Q: What does PBEsol give for Ba13Au14Bi14 [P-3] (compare: mixture)?
A: The PBEsol band gap is 0.00 eV.

Task: estimate the r2SCAN+U result for VNiCuO4 [Cmcm].
Answer: volume per atom 10.7 Å³ per atom

Q: What does r²SCAN give for SnTi2B3 [P-3m1]?
A: The ρ_calc is 5.86 g/cm3, the cohesive energy (E_coh) is 6.03 eV per atom and the density of states at the Fermi level is 0.195 per eV per atom.

Q: What does r²SCAN give for Ti4WMoBi2 [P4/mmm]?
A: The compression modulus is 141 GPa.